Relaxed structures from a DFT study of Si on Hf's site near the interface of monoclinic HfO2(001) on amorphous SiO2

They can include metastable forms and reference structures, such as a clean host or a free molecule. Learned potentials proposed many of the starting structures, and made any amorphous part.

A periodic cell (Hf49O178Si40), relaxed in r2SCAN:
267
Lattice="11.4649 0 0 0.1224 11.5557 0 0 0 26.6217" pbc="T T T"
O 10.497 1.847 0.101
O 0.541 4.095 0.051
O 2.893 8.661 0.055
O 7.949 8.857 0.104
O 3.458 11.342 0.074
O 1.195 6.745 0.224
O 6.148 4.181 0.311
O 2.784 2.318 0.51
O 9.652 5.305 0.533
O 0.597 9.324 0.485
O 7.455 0.278 0.602
O 5.481 7.039 0.712
Hf 5.685 11.424 0.671
Hf 3.575 6.8 0.926
Hf 10.007 9.032 0.972
Hf 0.784 2.25 1.221
Hf 7.763 4.505 1.244
Hf 9.121 0.805 1.397
Hf 4.724 3.214 1.394
Hf 2.412 10.114 1.518
Hf 0.141 5.592 1.591
Hf 6.835 8.003 1.666
O 1.202 0.337 1.77
O 8.313 2.704 1.81
O 3.622 4.931 1.764
O 5.865 9.749 1.876
O 10.647 7.371 2.005
O 5.469 1.463 2.363
O 10.127 10.709 2.391
O 0.916 3.779 2.55
O 7.75 6.183 2.454
O 3.287 8.37 2.526
O 10.816 1.756 2.745
O 8.62 8.683 2.717
O 6.3 4.034 2.833
O 3.854 10.988 2.766
O 1.661 6.263 2.861
O 3.549 2.876 3.25
O 10.324 5.124 3.232
O 1.227 9.745 3.209
O 8.129 0.573 3.271
O 5.878 7.592 3.471
Hf 0.223 0.015 3.649
Hf 7.135 2.304 3.697
Hf 2.628 4.638 3.732
Hf 9.501 6.987 3.71
Hf 4.843 9.373 3.72
Hf 3.976 1.069 4.034
Hf 1.764 7.964 4.089
Hf 8.667 10.32 4.09
Hf 10.86 3.362 4.154
Hf 6.316 5.709 4.17
O 1.939 0.802 4.429
O 8.846 3.054 4.516
O 4.322 5.423 4.495
O 6.653 10.041 4.455
O 11.236 7.546 4.57
O 5.849 1.346 5.038
O 10.542 10.587 5.032
O 1.307 3.648 5.109
O 8.226 5.948 5.106
O 3.632 8.265 5.105
O 11.153 1.498 5.349
O 4.371 10.735 5.324
O 6.576 3.814 5.414
O 8.98 8.416 5.366
O 2.077 6.097 5.499
O 1.357 9.063 5.795
O 3.591 2.059 5.948
O 8.271 11.347 5.908
O 10.502 4.399 5.969
O 5.973 6.616 6.041
Hf 1.593 1.751 6.307
Hf 10.887 8.646 6.331
Hf 6.274 10.973 6.304
Hf 8.463 4.08 6.352
Hf 3.958 6.446 6.403
Hf 9.881 0.453 6.694
Hf 3.13 9.647 6.694
Hf 5.285 2.81 6.763
Hf 0.738 5.087 6.79
Hf 7.72 7.382 6.784
O 2.113 11.415 7.038
O 8.974 2.273 7.146
O 6.772 9.16 7.103
O 4.256 4.615 7.202
O 11.301 6.872 7.23
O 6.196 1.094 7.648
O 4.149 8.079 7.646
O 10.844 10.321 7.632
O 1.672 3.437 7.731
O 8.621 5.664 7.754
O 4.775 10.562 7.893
O 0.127 1.302 7.957
O 7.006 3.663 8.003
O 9.362 8.214 8.027
O 2.402 6.289 8.275
O 1.731 9.063 8.274
O 8.812 0.101 8.512
O 4.314 2.495 8.633
O 11.186 4.733 8.673
O 6.728 7.018 8.656
Hf 1.05 11.08 8.836
Hf 7.894 1.887 8.909
Hf 5.653 8.757 8.961
Hf 3.309 4.26 9.062
Hf 10.161 6.503 9.052
Si 1.926 7.665 9.165
Hf 4.701 0.576 9.268
Hf 9.361 9.85 9.339
Hf 0.163 2.884 9.396
Hf 7.085 5.202 9.475
O 2.686 0.214 9.567
O 7.409 9.537 9.709
O 9.639 2.415 9.883
O 5.106 4.911 9.877
O 0.49 7.23 9.864
O 6.588 0.831 10.239
O 11.291 10.028 10.231
O 2.039 3.031 10.301
O 8.996 5.311 10.377
O 2.664 8.37 10.412
O 0.441 0.909 10.518
O 7.323 3.254 10.536
O 5.139 10.246 10.457
O 5.043 7.682 10.65
O 9.621 7.847 10.723
O 2.853 5.392 10.778
O 4.3 1.437 11.148
O 8.97 10.95 11.122
O 11.282 3.745 11.319
Hf 2.31 1.006 11.508
Hf 9.215 3.61 11.598
O 6.795 5.9 11.613
Hf 7.039 10.429 11.574
Hf 4.722 5.949 11.674
Hf 11.433 8.302 11.749
Hf 3.913 9.208 11.741
Hf 6.117 2.166 11.794
Hf 10.731 11.553 11.85
O 2.733 10.739 12.038
Hf 1.664 4.351 12.052
Hf 8.35 6.993 12.398
O 7.52 8.743 12.382
O 4.941 3.76 12.537
O 1.58 7.596 12.677
O 9.636 1.614 12.836
O 10.926 9.866 12.765
O 7.195 0.632 12.87
O 2.537 2.693 12.909
O 7.608 3.039 13.042
O 5.392 10.459 13.02
O 9.422 4.906 13.1
O 4.132 7.664 13.093
O 0.718 0.643 13.156
O 10.431 7.124 13.163
O 3.134 5.471 13.263
O 0.595 5.095 13.52
Si 3.997 2.94 13.59
Si 2.717 6.998 13.643
O 4.795 1.485 13.671
Si 8.227 1.666 13.653
Si 10.619 5.644 13.911
Si 5.171 11.476 14.252
O 8.075 6.881 14.379
O 1.573 9.884 14.355
Si 0.83 11.338 14.522
O 3.824 3.474 15.059
O 3.912 10.962 15.084
O 10.786 11.084 15.113
O 2.346 7.449 15.168
O 8.162 1.636 15.273
O 6.168 0.106 15.395
O 10.496 5.385 15.509
O 8.954 9.121 15.504
Si 1.592 8.827 15.59
O 1.559 0.492 15.733
Si 8.247 7.663 15.761
O 11.496 8.651 15.967
Si 10.329 9.792 16.004
Si 6.855 1.305 16.229
Si 2.904 11.137 16.325
O 5.928 2.643 16.393
O 6.796 7.847 16.421
Si 4.573 3.549 16.478
O 4.791 5.126 16.742
O 2.387 9.649 16.763
O 9.089 6.905 16.951
Si 10.313 5.859 17.05
O 3.508 2.994 17.549
O 10.16 10.315 17.507
O 3.48 0.348 17.554
O 0.21 6.57 17.558
O 4.593 7.685 17.645
O 7.188 0.755 17.711
Si 6.098 8.301 17.785
Si 4.233 6.119 17.905
O 6.313 9.889 17.883
O 2.659 5.962 18.133
O 10.054 4.696 18.198
Si 3.091 1.689 18.387
O 1.514 1.652 18.699
Si 7.021 11.065 18.738
Si 1.245 6.365 18.773
Si 10.046 10.573 19.081
O 5.027 5.625 19.225
O 6.681 7.681 19.18
O 8.453 10.681 19.413
O 10.733 0.361 19.453
O 1.375 7.721 19.625
O 3.983 1.74 19.717
Si 10.736 4.384 19.672
O 0.68 5.184 19.723
Si 0.384 1.452 19.848
O 10.759 9.364 19.899
O 5.93 11.369 19.887
O 11.034 2.831 19.959
Si 6.17 6.413 20.041
O 7.413 5.441 20.323
Si 0.744 8.917 20.483
O 1.821 10.141 20.454
Si 4.821 0.787 20.708
O 9.822 4.859 20.926
O 1.171 1.007 21.217
O 5.855 1.703 21.532
O 5.478 6.813 21.462
O 3.674 0.003 21.58
Si 8.356 5.007 21.559
Si 2.192 11.246 21.598
O 5.245 4.189 21.979
O 0.556 8.476 22.036
O 7.775 3.587 22.152
Si 6.271 2.999 22.378
Si 5.046 5.696 22.552
O 8.315 6.184 22.7
O 1.711 10.604 23.03
O 3.55 5.825 23.084
Si 0.743 9.321 23.402
O 6.008 5.836 23.847
O 6.083 2.491 23.915
O 10.772 9.8 23.947
Si 7.403 6.604 23.993
O 10.142 0.699 24.32
O 7.127 8.17 24.253
O 11.234 2.993 24.414
O 1.711 4.682 24.352
Si 3.221 5.184 24.544
O 8.281 10.423 24.49
O 3.541 1.453 24.581
O 1.329 8.378 24.578
O 10.715 5.51 24.758
Si 9.812 10.767 24.795
Si 4.821 2.449 24.902
O 4.151 3.907 24.929
Si 0.336 4.365 25.062
Si 11.095 1.617 25.201
O 8.146 6.025 25.32
Si 7.278 9.422 25.289
O 1.134 1.083 25.662
O 3.451 6.24 25.686
O 5.944 10.207 25.71
Si 9.69 6.218 25.783
Si 2.767 1.116 25.969
O 10.145 7.728 26.008
Si 1.391 8.218 26.179
O 5.22 1.849 26.374
O 9.978 10.773 26.414

A periodic cell (Hf49O178Si40, charge -1, net moment 1 μB), relaxed in r2SCAN:
267
Lattice="11.4649 0 0 0.1224 11.5557 0 0 0 26.6217" pbc="T T T"
O 0.532 4.078 0.045
O 10.501 1.828 0.098
O 2.872 8.64 0.067
O 7.938 8.84 0.107
O 3.457 11.319 0.076
O 1.155 6.728 0.173
O 6.163 4.165 0.291
O 2.776 2.297 0.495
O 9.652 5.294 0.527
O 0.585 9.312 0.499
O 7.455 0.254 0.611
O 5.446 7.026 0.742
Hf 5.678 11.408 0.709
Hf 3.536 6.784 0.96
Hf 9.995 9.018 0.977
Hf 0.784 2.237 1.225
Hf 7.766 4.489 1.242
Hf 9.123 0.788 1.402
Hf 4.744 3.195 1.389
Hf 2.414 10.099 1.537
Hf 0.14 5.585 1.581
O 3.635 4.897 1.742
Hf 6.826 7.975 1.676
O 1.203 0.32 1.761
O 8.323 2.687 1.799
O 5.881 9.729 1.886
O 10.635 7.354 1.986
O 5.487 1.444 2.352
O 10.137 10.689 2.383
O 0.928 3.778 2.539
O 7.758 6.164 2.453
O 3.304 8.369 2.534
O 10.828 1.749 2.739
O 8.62 8.668 2.716
O 6.307 4.014 2.816
O 1.715 6.286 2.767
O 3.881 10.974 2.754
O 3.56 2.854 3.225
O 10.353 5.125 3.236
O 8.149 0.558 3.275
O 1.26 9.746 3.253
O 5.89 7.574 3.483
Hf 0.23 0.009 3.651
Hf 7.159 2.299 3.7
Hf 2.639 4.63 3.695
Hf 9.504 6.976 3.715
Hf 4.85 9.354 3.74
Hf 3.99 1.058 4.03
Hf 1.785 7.935 4.112
Hf 8.675 10.302 4.096
Hf 10.885 3.361 4.172
Hf 6.329 5.686 4.189
O 1.958 0.778 4.403
O 8.88 3.034 4.497
O 4.34 5.371 4.484
O 11.238 7.579 4.538
O 6.665 10.023 4.458
O 5.877 1.314 5.021
O 10.56 10.561 5.028
O 1.351 3.638 5.098
O 8.249 5.928 5.104
O 3.644 8.255 5.106
O 11.177 1.47 5.334
O 4.385 10.716 5.343
O 6.633 3.774 5.379
O 2.068 6.099 5.35
O 8.968 8.396 5.369
O 3.613 2.042 5.908
O 1.382 8.97 5.911
O 8.29 11.316 5.909
O 10.525 4.356 5.972
O 5.989 6.593 6.041
Hf 1.615 1.724 6.297
Hf 8.511 4.063 6.347
Hf 10.875 8.618 6.338
Hf 6.293 10.956 6.311
Hf 3.925 6.365 6.408
Hf 9.912 0.423 6.693
Hf 5.331 2.765 6.734
Hf 3.153 9.623 6.731
Hf 0.849 5.076 6.791
Hf 7.702 7.367 6.794
O 8.991 2.238 7.128
O 6.777 9.155 7.118
O 2.141 11.427 7.056
O 4.483 4.556 7.162
O 11.305 6.84 7.198
O 4.159 8.023 7.625
O 10.886 10.285 7.627
O 6.233 1.055 7.654
O 1.644 3.305 7.716
O 8.619 5.67 7.76
O 2.478 5.81 7.902
O 4.783 10.541 7.927
O 0.088 1.283 7.952
O 7.062 3.634 7.998
O 9.376 8.201 8.044
O 8.824 0.081 8.501
O 1.947 9.261 8.503
O 4.297 2.45 8.553
O 11.222 4.747 8.658
O 6.702 7.037 8.68
Hf 7.92 1.883 8.905
Hf 1.064 11.152 8.873
Hf 3.332 4.27 8.984
Hf 10.223 6.503 9.035
Hf 5.618 8.771 8.969
Hf 4.715 0.603 9.277
Hf 9.358 9.853 9.335
Hf 0.184 2.901 9.373
Hf 7.11 5.211 9.445
Si 2.022 8.014 9.598
O 2.703 0.243 9.651
O 7.395 9.517 9.735
O 0.519 7.34 9.838
O 9.654 2.42 9.879
O 5.13 4.917 9.858
O 6.605 0.849 10.244
O 11.233 10.139 10.203
O 2.025 3.126 10.298
O 9.004 5.336 10.361
O 0.463 0.984 10.541
O 7.346 3.284 10.536
O 5.14 10.29 10.499
O 4.729 7.79 10.613
O 2.887 5.452 10.709
O 9.69 7.84 10.785
O 2.096 8.891 11.03
O 4.327 1.59 11.09
O 8.96 10.968 11.126
O 11.268 3.857 11.273
Hf 2.333 1.171 11.52
O 6.772 6.037 11.546
Hf 9.228 3.633 11.581
Hf 4.69 5.977 11.598
Hf 7.06 10.447 11.585
Hf 10.617 0.004 11.817
Hf 6.137 2.206 11.792
Hf 11.487 8.256 11.788
Hf 3.917 9.424 11.896
Hf 1.603 4.531 12.035
O 3.012 11.087 12.334
Hf 8.376 7.005 12.408
O 7.547 8.762 12.398
O 5.014 3.817 12.528
O 1.441 6.922 12.528
O 10.96 9.862 12.734
O 9.643 1.639 12.813
O 7.199 0.663 12.881
O 2.544 2.838 12.866
O 0.69 0.642 13.146
O 7.626 3.072 13.053
O 9.385 4.949 13.084
O 3.932 7.768 13.1
O 5.461 10.465 13.09
O 3.263 5.412 13.292
O 10.475 7.103 13.269
O 4.768 1.544 13.639
Si 8.244 1.695 13.646
Si 4.005 3.051 13.555
Si 2.653 6.884 13.601
O 0.515 4.82 13.676
Si 10.61 5.582 13.957
Si 5.149 11.554 14.248
O 1.546 9.796 14.278
O 8.044 6.902 14.393
Si 0.807 11.277 14.462
O 3.861 3.491 15.062
O 2.183 7.358 15.09
O 3.921 10.97 15.088
O 10.762 11.048 15.068
O 8.183 1.657 15.274
O 6.131 0.193 15.405
O 10.389 5.349 15.556
Si 1.545 8.774 15.551
O 8.909 9.138 15.551
O 1.518 0.391 15.708
Si 8.215 7.668 15.778
O 11.462 8.66 15.989
Si 10.299 9.803 16.008
Si 6.873 1.353 16.231
Si 2.886 11.084 16.303
O 5.972 2.702 16.433
O 6.758 7.834 16.44
Si 4.584 3.558 16.485
O 2.402 9.569 16.694
O 4.775 5.132 16.785
O 9.055 6.931 16.989
Si 10.258 5.859 17.078
O 3.507 2.952 17.519
O 10.167 10.372 17.501
O 3.403 0.293 17.568
O 0.176 6.554 17.56
O 7.197 0.768 17.707
O 4.561 7.694 17.671
Si 6.069 8.311 17.797
Si 4.208 6.126 17.935
O 6.297 9.899 17.876
O 2.632 5.959 18.144
O 10.005 4.712 18.245
Si 3.058 1.666 18.366
O 1.48 1.678 18.689
Si 7.013 11.076 18.724
Si 1.214 6.37 18.774
Si 10.035 10.594 19.078
O 6.647 7.705 19.203
O 4.994 5.649 19.265
O 8.44 10.681 19.405
O 10.709 0.381 19.48
O 1.356 7.738 19.607
O 3.949 1.721 19.698
Si 10.71 4.4 19.704
O 0.652 5.205 19.744
Si 0.369 1.471 19.855
O 10.748 9.379 19.889
O 5.923 11.38 19.877
O 11.02 2.849 19.987
Si 6.147 6.436 20.068
O 7.397 5.467 20.335
O 1.808 10.154 20.443
Si 0.731 8.93 20.474
Si 4.804 0.79 20.693
O 9.804 4.87 20.963
O 1.175 1.022 21.212
O 5.83 1.725 21.506
O 5.467 6.83 21.496
O 3.668 0 21.575
Si 8.331 5.021 21.577
Si 2.184 11.253 21.592
O 5.221 4.203 21.982
O 0.551 8.483 22.025
O 7.748 3.596 22.153
Si 6.243 3.007 22.376
Si 5.028 5.704 22.576
O 8.29 6.194 22.716
O 1.696 10.612 23.019
O 3.534 5.835 23.105
Si 0.73 9.328 23.396
O 6.06 2.478 23.902
O 5.994 5.822 23.868
O 10.751 9.8 23.922
Si 7.381 6.605 24.017
O 10.126 0.691 24.319
O 1.693 4.684 24.347
O 7.094 8.167 24.265
O 11.241 2.97 24.409
O 8.265 10.409 24.49
O 3.535 1.427 24.578
Si 3.204 5.176 24.562
O 1.322 8.4 24.576
O 10.688 5.483 24.747
Si 9.796 10.756 24.792
Si 4.806 2.431 24.903
O 4.131 3.888 24.915
Si 0.322 4.35 25.06
Si 11.096 1.595 25.2
O 8.133 6.024 25.333
Si 7.26 9.419 25.305
O 1.13 1.041 25.642
O 3.44 6.218 25.711
O 5.931 10.205 25.723
Si 9.685 6.212 25.781
Si 2.759 1.087 25.969
O 10.134 7.725 25.987
Si 1.371 8.214 26.179
O 5.219 1.834 26.369
O 9.974 10.756 26.405

A periodic cell (Hf49O178Si40, charge +1, net moment 1 μB), relaxed in r2SCAN:
267
Lattice="11.4649 0 0 0.1224 11.5557 0 0 0 26.6217" pbc="T T T"
O 0.535 4.104 0.049
O 2.895 8.676 0.041
O 10.491 1.858 0.1
O 7.95 8.871 0.104
O 3.451 11.351 0.079
O 1.205 6.755 0.234
O 6.139 4.185 0.309
O 2.78 2.326 0.51
O 9.649 5.317 0.543
O 0.599 9.329 0.493
O 7.454 0.294 0.599
O 5.498 7.04 0.704
Hf 5.684 11.434 0.654
Hf 3.587 6.815 0.902
Hf 10.007 9.042 0.966
Hf 0.78 2.264 1.215
Hf 7.755 4.519 1.235
Hf 9.122 0.816 1.388
Hf 4.712 3.221 1.381
Hf 2.408 10.12 1.512
Hf 0.139 5.605 1.584
Hf 6.838 8.02 1.66
O 1.195 0.346 1.778
O 8.312 2.721 1.815
O 3.614 4.95 1.761
O 5.861 9.759 1.87
O 10.652 7.386 2.018
O 5.466 1.481 2.364
O 10.128 10.724 2.393
O 0.914 3.796 2.546
O 7.755 6.192 2.465
O 3.277 8.38 2.504
O 10.815 1.777 2.749
O 8.621 8.696 2.72
O 6.301 4.05 2.831
O 3.847 10.997 2.768
O 1.647 6.278 2.877
O 3.53 2.882 3.234
O 10.324 5.138 3.242
O 1.232 9.759 3.241
O 8.129 0.587 3.268
O 5.877 7.602 3.467
Hf 0.22 0.029 3.643
Hf 7.145 2.323 3.684
Hf 2.625 4.649 3.716
Hf 9.499 6.995 3.706
Hf 4.837 9.381 3.706
Hf 3.974 1.083 4.016
Hf 1.751 7.972 4.087
Hf 8.668 10.337 4.079
Hf 10.861 3.379 4.152
Hf 6.332 5.722 4.159
O 1.94 0.797 4.445
O 8.851 3.071 4.535
O 4.333 5.42 4.487
O 6.654 10.057 4.456
O 11.222 7.558 4.594
O 5.852 1.358 5.032
O 10.543 10.585 5.036
O 1.3 3.658 5.109
O 8.241 5.955 5.132
O 3.603 8.286 5.051
O 4.38 10.752 5.327
O 11.156 1.507 5.352
O 6.589 3.826 5.412
O 8.947 8.422 5.38
O 2.079 6.096 5.494
O 3.591 2.085 5.926
O 1.354 9.026 5.889
O 8.28 11.373 5.898
O 10.505 4.427 5.991
O 5.995 6.624 6.032
Hf 1.598 1.76 6.304
Hf 10.857 8.656 6.332
Hf 6.287 11.021 6.276
Hf 8.47 4.105 6.362
Hf 3.972 6.429 6.364
Hf 9.903 0.465 6.691
Hf 5.291 2.825 6.73
Hf 3.124 9.677 6.66
Hf 0.748 5.106 6.781
Hf 7.717 7.39 6.797
O 6.773 9.195 7.122
O 2.137 11.442 7.085
O 8.988 2.295 7.158
O 4.301 4.614 7.207
O 11.345 6.907 7.278
O 4.199 8.114 7.487
O 6.2 1.132 7.645
O 10.881 10.324 7.624
O 1.665 3.46 7.729
O 8.612 5.72 7.822
O 4.79 10.603 7.906
O 0.136 1.308 7.964
O 7.018 3.694 8.012
O 9.367 8.22 8.035
O 2.53 6.255 8.242
O 8.785 0.117 8.476
O 2.011 9.125 8.486
O 4.259 2.48 8.583
O 11.215 4.777 8.708
O 6.576 7.04 8.694
Hf 5.591 8.837 8.845
Hf 7.889 1.915 8.897
Hf 1.079 11.059 8.887
Hf 3.305 4.258 9.049
Hf 10.263 6.554 9.077
Si 2.28 7.635 9.211
Hf 4.685 0.637 9.268
Hf 9.323 9.89 9.299
Hf 0.15 2.893 9.381
Hf 7.086 5.248 9.481
O 2.713 0.173 9.687
O 7.377 9.484 9.715
O 9.628 2.443 9.879
O 5.108 4.849 9.926
O 0.797 7.324 9.911
O 3.686 7.922 10.105
O 6.558 0.817 10.233
O 11.17 10.121 10.175
O 2.003 3.048 10.304
O 8.949 5.372 10.442
O 0.438 0.936 10.51
O 5.144 10.123 10.496
O 7.308 3.268 10.556
O 9.789 7.814 10.724
O 2.894 5.33 10.824
O 4.295 1.569 11.107
O 8.916 10.995 11.077
O 11.255 3.802 11.314
O 1.892 9.42 11.386
Hf 2.269 1.155 11.499
Hf 9.2 3.61 11.613
O 6.665 6.115 11.556
Hf 7.053 10.391 11.58
Hf 6.134 2.121 11.804
Hf 4.688 5.656 11.794
Hf 0.09 8.305 11.777
Hf 3.828 9.365 11.818
Hf 10.695 11.527 11.807
Hf 1.556 4.462 12.113
Hf 8.428 6.976 12.402
O 7.623 8.736 12.364
O 3.099 11.099 12.403
O 1.511 7.001 12.531
O 4.981 3.746 12.616
O 10.84 9.847 12.739
O 9.631 1.622 12.814
O 7.201 0.621 12.873
O 2.521 2.769 12.888
O 4.07 7.579 12.859
O 0.713 0.6 13.078
O 7.598 3.03 13.056
O 9.377 4.912 13.117
O 5.451 10.398 13.056
O 10.487 7.075 13.215
O 3.223 5.344 13.393
O 4.761 1.448 13.642
Si 3.965 2.91 13.628
Si 2.727 6.877 13.575
Si 8.238 1.66 13.661
O 0.511 4.861 13.708
Si 10.585 5.594 13.987
O 1.572 9.813 14.242
Si 5.176 11.451 14.263
O 8.087 6.901 14.37
Si 0.854 11.293 14.447
O 2.372 7.454 15.044
O 3.798 3.361 15.117
O 3.974 10.846 15.116
O 10.832 11.055 15.084
O 8.187 1.627 15.279
O 6.174 0.137 15.385
Si 1.586 8.796 15.522
O 8.951 9.14 15.506
O 1.623 0.449 15.618
O 10.384 5.367 15.575
Si 8.239 7.683 15.762
O 11.494 8.602 15.886
Si 10.352 9.774 15.982
Si 6.876 1.311 16.241
Si 2.919 11.098 16.302
O 5.961 2.656 16.406
O 6.771 7.864 16.384
Si 4.582 3.522 16.514
O 4.766 5.112 16.718
O 2.346 9.62 16.706
O 9.061 6.953 16.985
Si 10.261 5.876 17.107
O 3.454 0.324 17.536
O 10.245 10.297 17.489
O 3.542 2.974 17.605
O 0.182 6.571 17.575
O 4.578 7.669 17.622
O 7.191 0.741 17.715
Si 6.081 8.294 17.765
Si 4.221 6.104 17.894
O 6.287 9.883 17.873
O 2.644 5.951 18.111
O 10.008 4.72 18.254
Si 3.085 1.655 18.401
O 1.504 1.635 18.692
Si 7.026 11.039 18.734
Si 1.237 6.352 18.776
O 6.675 7.663 19.149
Si 10.071 10.547 19.064
O 5.031 5.607 19.202
O 8.471 10.63 19.362
O 10.73 0.345 19.461
O 1.393 7.702 19.633
O 3.975 1.669 19.728
Si 10.729 4.377 19.703
O 0.679 5.168 19.725
Si 0.382 1.438 19.853
O 10.775 9.34 19.888
O 5.961 11.339 19.908
O 11.032 2.819 19.965
Si 6.172 6.399 20.023
O 7.424 5.442 20.323
Si 0.756 8.9 20.485
O 1.833 10.123 20.459
Si 4.834 0.745 20.725
O 9.832 4.847 20.968
O 1.187 0.993 21.213
O 5.473 6.802 21.44
O 5.854 1.69 21.534
Si 8.354 5.003 21.57
Si 2.201 11.229 21.603
O 3.811 11.521 21.605
O 5.24 4.182 21.972
O 0.552 8.466 22.039
O 7.768 3.583 22.156
Si 6.266 2.991 22.373
Si 5.042 5.692 22.536
O 8.309 6.179 22.712
O 1.705 10.597 23.035
O 3.544 5.819 23.068
Si 0.736 9.315 23.4
O 5.994 5.841 23.84
O 6.074 2.491 23.913
Si 7.391 6.602 23.997
O 10.767 9.798 23.951
O 10.14 0.704 24.319
O 7.123 8.17 24.258
O 11.232 3 24.411
O 1.705 4.696 24.353
Si 3.218 5.19 24.532
O 8.278 10.431 24.49
O 3.531 1.456 24.579
O 1.315 8.371 24.58
O 10.704 5.515 24.761
Si 9.81 10.772 24.791
Si 4.811 2.454 24.895
O 4.141 3.911 24.934
Si 0.33 4.373 25.058
Si 11.09 1.625 25.197
O 8.131 6.029 25.334
Si 7.277 9.426 25.283
O 1.126 1.092 25.673
O 3.454 6.253 25.67
O 5.943 10.213 25.707
Si 9.68 6.222 25.784
Si 2.76 1.122 25.968
O 10.142 7.729 26.019
Si 1.392 8.224 26.177
O 5.21 1.853 26.371
O 9.977 10.782 26.414
